Formula, Symmetry, Case, Theory, Formation energy per atom [eV atom⁻¹], experiment
monoclinic PbSiO₃, "P2₁/c, monoclinic", -, PBE, -2.14, PbSiO3 (phase not stated): formation enthalpy -1145.7 kJ/mol (298 K)
tetragonal La₅Sn₃, "I4/mcm, tetragonal", spin polarisation off, PBE, -0.70, -
monoclinic AsO₂F, "C2/m, monoclinic", -, r2SCAN, -1.40, -
tetragonal YbCrTeO₆, "P4̄2₁m, tetragonal", -, r2SCAN+U, -2.21, -
ScCo, Pm-3m, -, r2SCAN, -0.29, -
CaEu2Cl2F4, I4/mmm, -, r2SCAN, -3.74, -
monoclinic La₂NiZn₅, "P2₁/m, monoclinic", -, PBE, -0.35, -
tetragonal RbFeF₃, "P4/mmm, tetragonal", -, r2SCAN+U, -2.78, -